DFT results

1. ordered Ge<sub>0.1</sub>Si<sub>0.9</sub> (I-4m2, tetragonal): SevenNet-l3i5 (machine-learned potential) bulk modulus 89 GPa
2. MgBe3O4 (Cm): MACE-MPA-0 (machine-learned potential) bulk modulus 172 GPa
3. In<sub>6</sub>P<sub>3</sub>Sb<sub>2</sub>As (Cm, monoclinic): SevenNet-0 (machine-learned potential) bulk modulus 41 GPa
4. Zr<sub>2</sub>RuPtNi<sub>2</sub>Si<sub>4</sub> (C222, orthorhombic): DFT (PBE) bulk modulus 179 GPa
5. CdScInSe<sub>4</sub> (P222, orthorhombic): DFT-LDA bulk modulus 38 GPa
6. ordered Al<sub>0.5</sub>Ga<sub>0.5</sub>Sb (P-4m2, tetragonal): PBE+D3 bulk modulus 53 GPa
7. MgZnGe<sub>2</sub>O<sub>6</sub> (C2/c, monoclinic): MACE-MPA-0 (machine-learned potential) bulk modulus 68 GPa
8. ordered InSb<sub>0.5</sub>As<sub>0.5</sub> (P-4m2, tetragonal): DFT (PBE) bulk modulus 42 GPa
9. SnGe<sub>2</sub>O<sub>6</sub> (C2, monoclinic): rigid-ion Morse (force field) bulk modulus 9 GPa
10. InGaSeTe (R3m, rhombohedral): DFT-LDA bulk modulus 28 GPa
11. SnGeS<sub>2</sub>Se<sub>2</sub> (P2/m, monoclinic): PBE+D3(BJ) bulk modulus 39 GPa
12. magnesium tin nitride (MgSnN<sub>2</sub>) (P3m1, trigonal): DFT (PBEsol) bulk modulus 123 GPa
13. kesterite-type CZGSe: DFT-LDA bulk modulus 77 GPa
14. In3AlGa2P2As4 (C222): MACE-MPA-0 (machine-learned potential) bulk modulus 63 GPa
15. defect chalcopyrite cadmium indium selenide: r2SCAN meta-GGA bulk modulus 30 GPa
16. In<sub>4</sub>Si<sub>3</sub>GeO<sub>14</sub> (R-3m, rhombohedral): DFT (PBE) bulk modulus 211 GPa
17. ordered Pd<sub>2</sub>Ge<sub>0.5</sub>Si<sub>0.5</sub> (C2/m, monoclinic): PET-OMAD-S (machine-learned potential) (remark: doubtful) bulk modulus 162 GPa
18. cubic caesium cadmium chloride (Pm-3m, cubic): DFT (PBE) bulk modulus 30 GPa
19. TiVNb<sub>2</sub>O<sub>8</sub> (Immm, orthorhombic): SevenNet-0 (machine-learned potential) bulk modulus 157 GPa
20. Rb2Mg8YLuSb8 (C2/m): SevenNet-l3i5 (machine-learned potential) bulk modulus 37 GPa
21. Zr3NbMoWN6 (Cm): MACE-MPA-0 (machine-learned potential) bulk modulus 275 GPa
22. Al<sub>3</sub>InGa<sub>2</sub>P<sub>2</sub>Sb<sub>4</sub> (C2, monoclinic): DFT (PBEsol) bulk modulus 60 GPa
23. Zr3TaC4 (Pm-3m): PET-OMAD-S (machine-learned potential) bulk modulus 236 GPa
24. Sc<sub>2</sub>Nb<sub>2</sub>BC (Cm, monoclinic): PET-OMAD-S (machine-learned potential) bulk modulus 101 GPa